[LAK on r2SCAN geometries] amorphous indium zinc oxide with an atomic In:Zn ratio of 5:1, O atom (of those within 4 Å) whose 1s level changes most at an O vacancy holding two H (charge 0) (remark: such values missed their lab check; a learned potential made the glass; some sites aren't minima in HSE06; some sites include a lasting rearrangement of the glass): mean magnitude of the ¹⁷O quadrupolar coupling constant C_Q over 8 sites = 2.86 MHz, ¹⁷O NMR quadrupolar coupling magnitude abs(C_Q), lowest of 8 sites = 1.78 MHz, ¹⁷O C_Q magnitude (max of 8 sites) = 4.09 MHz, 1σ dispersion in the magnitude of C_Q (e²qQ/h) for ¹⁷O over 8 sites = 0.91 MHz, mean magnitude of the ¹⁷O quadrupolar coupling constant C_Q over the 3 sites coordinated by 3 In and 1 Zn = 3.53 MHz, size of the quadrupole coupling C_Q of ¹⁷O, mean over the 4 sites where it's bonded to 4 In = 2.09 MHz